When a (10-10) slab of Pt-Pd-Cu compound Pt3Pd2Cu (space group P-3m1, trigonal) (7.1 Å thick) is calculated with r2SCAN, the WF is 5.3 eV.

We ran HSE06 on Zn substituting for Cu in ZrCuGeAs (space group P4/nmm) (1 in 8) and found that its DOS near E_F (about ±0.4 eV) is 0.185 states/eV per atom.

When B substituting for N (site 3 of 3) in HfTa5N6 (space group P-3m1) (1 in 24) is calculated with r2SCAN, the energy of substitution is 2.1 eV.

We ran r2SCAN on vanadium at the titanium position in cesium titanium phosphide (Cs2TiP2) (space group Ibam, orthorhombic) (site fraction 1/6) and found that its energy of substitution is 1.2 eV.

When a (110) slab of V-Mo-Mn compound V2MoMn (space group F-43m, cubic) (4.2 Å thick) is calculated with N12 (remark: doubtful: it includes the strain energy of another functional's geometry), the E_surf is 3.0 J m-2.

We ran MVS on Fe2Zr2CSi2(100) (space group C2/m, monoclinic) (4.0 Å thick) and found that its WF is 4.0 eV.

We ran HSE06 on a neutral Vac_O center (next to 3 Pt) in a sheet of tin platinum oxide (SnPt2O6) (simulation box of 27 atoms) (remark: doubtful) and found that its ionization potential (IP) is 8.1 eV.

When a Ti_Zr center (site 3 of 3) in zirconium gallium carbide (Zr10Ga6C) (space group P-31m, trigonal) (Ti doping level: 10%) is calculated with BEEF-vdW, the DOS near E_F (about ±0.4 eV) is 0.857 states/eV per atom.